First-principles data

## Ca2Ga2Mg (space group #12)
r2SCAN results
interband ε2 (3 eV): 7.8
interband ε2 (5 eV): 4.8